Simulation summary

We ran RPBE ΔSCF on r2SCAN+rVV10 geometries on a surface Ru atom (bonded to H, 6 Al and 4 Ru, and to 2 C of the adsorbate; 0.2 Å above the adsorbate-free surface's top heavy atom) beside intact adsorbed acetylacetone (enol) on clean RuAl(110) surface (at a coverage of 1.00/nm²) (remark: its lab check passed, but had no case like this) and found that its Ru 3d5/2 CLS relative to the substrate component is 0.23 eV.